Formula  System  Theory  Remark  C1̄3 Fermi contact hyperfine constant A_iso of the most spin-polarized atom, charge state -1 [MHz]
substitutional carbon on the silicon site in the vicinity of the polar-face 4H-SiC/SiO₂ interface  1.4 Å into the 4H-SiC from interface 2, the C face, (000-1), of 4H-SiC against SiO2, at a site bonded to 4 C  hybrid DFT (HSE06)  one site in one model; this method missed its lab check  109.1